DFT results

Calculations on Ag₂Cu₂FeGa₃Se₈ (P4̄m2) with DFT (r2SCAN) yield a magnetization M of 0.00 μB/atom.